Within r2SCAN+rVV10, amorphous Zr65Ta29Hf6 oxide (remark: a learned potential made the glass; this method failed its lab check; its conductivities tend to be low) is found to have a 600 K thermal conductivity by the Allen-Feldman (AF) method of 1.06 W/(m·K).